[r2SCAN] SrSb2SnO6 [R3, no. 146], uniaxial [0001] strain of +3% (remark: doubtful; without LO-TO splitting): highest phonon wavenumber at q = 0 (without LO–TO splitting) = 704 cm^-1
[CAM-B3LYP] ZnSnP2 [P-4m2], +1.6% biaxial strain in the (001) plane: calculated minimum direct band gap = 3.586 eV; vs experiment: unstrained ZnSnP2 (I-42d): band gap = 1.45 eV (298 K)